{"compound": "the reaction CH2CH* → CH2* + CH* on Al-terminated NiAl(100)", "method": "harmonic transition-state theory on r2SCAN+rVV10//rev-vdW-DF2", "remark": "the same calculation in rev-vdW-DF2 missed its lab check on barriers; only an estimate, as no saddle converged", "log10 of the forward rate constant in s⁻¹ (200 °C)": -1.6, "log10 of the forward rate constant in s⁻¹ (300 °C)": 0.9, "log10 of the forward rate constant in s⁻¹ (400 °C)": 2.7, "log10 of the backward rate constant in s⁻¹ (300 °C, per site at unit coverages)": -3.7}
{"compound": "reactant complex of the gas-phase protolysis Pt(MeCp)(CH3)F2 + HF → Pt(MeCp)F3 + CH4", "system": "2S+1 = 1", "method": "ωB97X-D3(BJ)", "Pt-C distance (bond that the reaction breaks) [Å]": 2.04, "Pt-C Mayer bond order (bond that the reaction breaks)": 0.92, "H-F distance (bond that the reaction breaks) [Å]": 0.98, "H-F Mayer bond order (bond that the reaction breaks)": 0.83, "Pt-F distance (bond that the reaction forms) [Å]": 3.48, "Pt-F Mayer bond order (bond that the reaction forms)": 0.05}